Calculated properties

compound, symmetry, theory, remark, result
Bi2InTe4, R-3m, r2SCAN+rVV10, "metallic, and in good metals electrons carry most of the heat", PBEsol+SOC carrier thermal conductivity LσT at room temperature 6.7 W m-1 K-1; Pugh ratio (K/G) 2.58; longitudinal wave velocity 2.62 km/s; vt 1.32 km/s; average sound velocity 1.48 km/s; θ_Debye 137 K; minimum lattice contribution to the thermal conductivity 0.28 W m-1 K-1
BaIr₂Ga₂, "I4/mmm, tetragonal", r2SCAN meta-GGA, -, E_form -0.58 eV atom⁻¹
SrAsO3, P1, HSE06 hybrid DFT, -, calculated band-gap energy 4.80 eV
Y₂GaSi, "P2₁/m, monoclinic", r2SCAN meta-GGA, -, avg. Bader vol. (Y) 17.4 Å³; avg. Bader vol. (Ga) 27.3 Å³; avg. Bader vol. (Si) 29.1 Å³